At the DFT (PBE) level, RbTeSeO6 (space group Imma) shows a density of 4.921 g/cm3, an average nearest-neighbour interatomic distance of 2.059 angstrom, a unit cell dimension a of 7.089 angstrom, a lattice parameter b of 7.271 angstrom, a unit-cell parameter c of 10.16 angstrom and an average Rb-site bond length (6 nearest neighbors) of 3.075 angstrom.
At the r2SCAN meta-GGA level, ordered Hg₀.₅Cd₀.₅S (space group Cm, #8) (same cell size and shape as HgZnS₂) shows a computed E_g (direct) of 0.768 eV.